Within PBEsol, Ga<sub>2</sub>NP [P3m1, trigonal] is found to have an a of 3.502 angstrom, a lattice parameter c of 5.844 angstrom, a ρ of 4.933 g/cm3, a mean NN distance of 2.064 angstrom and a mean nearest-neighbour distance of Ga of 2.024 angstrom.
Ga<sub>3</sub>Ta<sub>2</sub> [P4/m, tetragonal] was studied in PET-MAD-S 1.6 (machine-learned potential), where its E<sub>f</sub> equals -0.21 eV/atom.
Ga<sub>6</sub>P<sub>3</sub>As<sub>2</sub>Sb [P3m1, trigonal] was studied in HSE06, where its calculated largest energy gap near the Fermi level equals 0.328 eV and its calculated HOMO-LUMO gap equals 0.328 eV.
Indium substituting for cadmium in CsCl-type CdSr (dopant: In, 6.25%) was studied in PBEsol, where its density of states within about 0.4 eV of the Fermi energy equals 0.703 states/eV per atom.